Calculated properties

WO<sub>3</sub> (tungsten oxide) (P6<sub>3</sub>)
functional: HSE06, on r²SCAN's cells
HSE06 band gap change under 1% in-plane tensile strain: -339 meV